Within rev-vdW-DF2, thiophene adsorbed on bare θ-TaN(0001), ending in Ta (non-dissociative adsorption, θ = 1.12 nm⁻²) (remark: the surface is metastable, as it has a lower form; at best metastable, as a reacted form is lower in r2SCAN+rVV10) is found to have a minimum C-Ta distance between adsorbate C and surface Ta of 2.15 Å.

Within r2SCAN+rVV10, aniline inhibitor adsorbed on uncovered Ta(110) (non-dissociative adsorption, θ = 0.81 nm⁻²) is found to have a minimum C-Ta distance between adsorbate C and surface Ta of 2.32 Å, a minimum N-Ta distance between adsorbate N and surface Ta of 2.31 Å, a minimum H-Ta distance between adsorbate H and surface Ta of 2.30 Å, a largest change in C-C bond length on adsorption of 0.069 Å, a largest adsorption-induced change in C-N bond length of 0.036 Å and a largest adsorption-induced change in C-H bond length of 0.023 Å.

CN(ads) on Al₃Ta(110) with Al termination was studied in rev-vdW-DF2, where its nearest surface Ta distance from adsorbate C equals 2.03 Å, its nearest surface Al distance from adsorbate C equals 2.14 Å, its nearest surface Al distance from adsorbate N equals 2.04 Å and its C-N bond length of the adsorbed species equals 1.27 Å.

CH₂CN(ads) on TaSi₂(101̄2) with Si termination was studied in rev-vdW-DF2, where its nearest surface Ta distance from adsorbate C equals 2.52 Å, its nearest surface Si distance from adsorbate C equals 1.94 Å, its nearest surface Si distance from adsorbate N equals 1.79 Å, its nearest surface Ta distance from adsorbate N equals 2.15 Å, its C-H bond length of the adsorbed species equals 1.09 Å and its r(C–C) within the adsorbate equals 1.40 Å.